Calculated properties

According to HSE06, P_C at a C dangling-bond site backed by three Si atoms near the SiO<sub>2</sub>/4H-SiC{0001} interface (1.0 Å into the 4H-SiC from its (000-1) carbon-face interface with SiO<sub>2</sub> (interface 2)) (remark: one site in one model; shallow levels aren't counted) has an energetically favored charge state across the whole 4H-SiC bandgap of 0.00 e.